Computed values

LaPd5 (P6/mmm), (11-20) facet | DFT-PBEsol | surface energy per unit area: 1.53 J m⁻²
Mg2HgCdSe4 (I-42m), (101) facet | r2SCAN+rVV10 | surface energy per unit area: 0.64 J m⁻²
AgPtO2 (P2/m), (10-1) facet | DFT-r2SCAN (remark: may be polar) | surface energy per unit area: 0.78 J m⁻²
Tb7Cu3Te12 (P31m), (11-24) facet | DFT-r2SCAN | surface energy per unit area: 0.42 J m⁻²
PdAsSe (P2_13), (100) facet | DFT-r2SCAN | surface energy per unit area: 0.48 J m⁻²
CuMg2GaS4 (Pmn2_1), (100) facet | DFT-r2SCAN | surface energy per unit area: 0.57 J m⁻²
indium titanate (Pnma), (203) facet | DFT-r2SCAN | surface energy per unit area: 1.18 J m⁻²
LiSbO3 (R3c), (01-12) surface | DFT-r2SCAN (remark: may be polar) | surface energy per unit area: 1.55 J m⁻²
Sr3CdIrO6 (R-3c), (10-11) surface | DFT-r2SCAN | surface energy per unit area: 1.20 J m⁻²
Y3Zr2N4 (C2/m), (001) facet | DFT-r2SCAN | surface energy per unit area: 1.91 J m⁻²
Sr2AgIn3 (P3m1), (01-12) facet | DFT-r2SCAN | surface energy per unit area: 0.52 J m⁻²
ZrRhCu2 (Pmmn), (012) facet | r2SCAN+rVV10 | surface energy per unit area: 2.08 J m⁻²
Ga8SiO14 (Pmc21), (010) surface | DFT-r2SCAN | surface energy per unit area: 1.62 J m⁻²
monoclinic N2O4 (P21/c), (11-2) surface | r2SCAN+rVV10 | surface energy per unit area: 0.16 J m⁻²
Bi2TeO6 (Cmce), (111) facet | DFT-r2SCAN | surface energy per unit area: 0.94 J m⁻²
defect chalcopyrite cadmium aluminum selenide, (102) facet | r2SCAN+rVV10 | surface energy per unit area: 0.71 J m⁻²